DFT results

Calculations on Cu7Co (space group Fm-3m) (on the lattice of Rh7Co) with HISS yield a net magnetization of 0.3 μB/atom.
Calculations on FePt2Ni (space group P4/mmm) (+1% biaxial strain in the (001) plane, other dimensions held) with HSE03 yield a net magnetization of 1.4 μB/atom.
With DFT (LDA), we obtain for CoCu3 (space group R-3m) (on the lattice of CoPt3) a net magnetization of 0.4 μB/atom.
With r²SCAN+D3(BJ), we obtain for FeAs2O (space group Pmc21) a net magnetization of 0.0 μB/atom.
With rMS-RPBEl, we obtain for Fe2Sb2O7 (space group C2/m) (remark: not the ground state) a net magnetization of 0.7 μB/atom.
With mBEEF, we obtain for TiV2Co6Sn3 (space group Immm) (at 16 GPa) a net magnetization of 0.7 μB/atom.
With DFT-HSE06, we obtain for PtNi3 (space group R-3m) (+1.5% shear strain between [1-100] and [0001]) a net magnetization of 0.8 μB/atom. Measurements on unstrained Ni0.75Pt0.25 (alloy) find a saturation moment per atom of 0.44 μB.
Calculations on NiPtCuAl (space group Pmmm) (on the lattice of AgPtCuAl) with DFT-PBEsol yield a net magnetization of 0.0 μB/atom.